Crystal; Symmetry; Case; Theory; Result; experimental value
BaO₁₇V₁₀; C2/c, no. 15; -; r2SCAN+U; "ρ 5.03 g/cm³; decomposition energy ΔEd (compound minus competing phases) -3 meV per atom"; -
orthorhombic S₂Si; -; -; DFT-r2SCAN; "ρ 1.92 g/cm³; cohesion energy 4.28 eV/atom"; density = 2.04 g/cm³ (orthorhombic), cohesive energy = 4.21 eV per atom (heats of formation)
CaLiSb; F4̄3m, no. 216; -; DFT-r2SCAN; "ρ 3.77 g/cm³; decomposition energy ΔEd (compound minus competing phases) 175 meV per atom; cohesion energy 3.00 eV/atom"; -
RhCu2; P-3m1; -; DFT-r2SCAN; "ρ 10.25 g/cm³; decomposition energy ΔEd (compound minus competing phases) 34 meV per atom; cohesion energy 4.38 eV/atom; density of states at the Fermi energy 0.54 per eV per atom"; -
Zr5OsIr2; Amm2; -; DFT-r2SCAN; "ρ 11.08 g/cm³; decomposition energy ΔEd (compound minus competing phases) 50 meV per atom; cohesion energy 7.03 eV/atom; density of states at the Fermi energy 0.81 per eV per atom"; -
Zr2TiO6; P42/mnm; -; DFT-r2SCAN; "ρ 5.02 g/cm³; decomposition energy ΔEd (compound minus competing phases) 66 meV per atom; cohesion energy 7.22 eV/atom"; -
zircon-type O₄VY; -; -; DFT-r2SCAN; "ρ 4.24 g/cm³; decomposition energy ΔEd (compound minus competing phases) -203 meV per atom; cohesion energy 6.64 eV/atom"; density = 4.22 g/cm³ (298 K)
PbPdY; P6̄2m, no. 189; -; BEEF-vdW; "ρ 9.43 g/cm³; density of states at the Fermi energy 0.40 per eV per atom"; -
MnP₂W; P2₁/m, no. 11; -; DFT-r2SCAN; "ρ 8.85 g/cm³; decomposition energy ΔEd (compound minus competing phases) 7 meV per atom; cohesion energy 5.00 eV/atom; density of states at the Fermi energy 0.33 per eV per atom"; -
MnO₃Si; C2/c, no. 15; -; DFT-r2SCAN; "ρ 3.76 g/cm³; decomposition energy ΔEd (compound minus competing phases) -3 meV per atom; cohesion energy 5.88 eV/atom"; MnO3Si (rhodonite, P-1): density = 3.71 g/cm³ (298 K)
AlI₆Sb; P2₁/m, no. 11; -; r2SCAN+rVV10; "ρ 3.81 g/cm³; decomposition energy ΔEd (compound minus competing phases) 74 meV per atom; cohesion energy 2.38 eV/atom"; AlI6Sb (monoclinic): density = 4.39 g/cm³ (calculated from X-ray cell)
Fe₈Hf₃Mn; R3m, no. 160; -; DFT-r2SCAN; "ρ 10.24 g/cm³; decomposition energy ΔEd (compound minus competing phases) -14 meV per atom; cohesion energy 5.18 eV/atom; density of states at the Fermi energy 0.37 per eV per atom"; -
Mo₁₆ORu₄₈; P3m1, no. 156; spin-paired calculation; DFT-r2SCAN; "ρ 11.73 g/cm³; cohesion energy 6.01 eV/atom; density of states at the Fermi energy 0.898 per eV per atom"; -
Th2C; Fd-3m; -; DFT-r2SCAN; "ρ 10.54 g/cm³; decomposition energy ΔEd (compound minus competing phases) 51 meV per atom; cohesion energy 6.75 eV/atom; density of states at the Fermi energy 0.84 per eV per atom"; -
eta-Hf₃N₂; -; -; DFT-r2SCAN; "ρ 13.50 g/cm³; cohesion energy 7.34 eV/atom; density of states at the Fermi energy 0.251 per eV per atom"; -
InSn2Bi; I-42d; -; DFT-PBEsol; "ρ 6.32 g/cm³; decomposition energy ΔEd (compound minus competing phases) 127 meV per atom; density of states at the Fermi energy 0.15 per eV per atom"; -